Calculated properties

MgCd2ZnSe4 (P1) by HSE => density 4.890 g/cm^3, average nearest-neighbor distance 2.537 angstrom, cell parameter a 7.319 angstrom, unit-cell edge length b 8.096 angstrom, lattice constant c 8.477 angstrom, average distance from the Mg site to its 4 nearest neighbors 2.579 angstrom
lead niobium oxide PbNbO3 (Pm-3m, #221), with the lattice vectors of PbTiO3 by GGA-PBEsol => optical reflectivity at a wavelength of 589 nm 56.84 %, n(589 nm) 0.432, extinction coefficient at 589 nm 1.397, n(193 nm) 2.698, extinction coefficient at 193 nm 1.790
CoNi6Sb (P4/mmm) by AM05 => magnetization M 0.5 μB/atom
strontium aluminum niobium oxide Sr2AlNbO6 (Fm-3m, #225), uniaxial strain ∥ [111]: +3.6%, transverse dimensions constant by DD-RSH-CAM => calculated Eg^dir 5.764 eV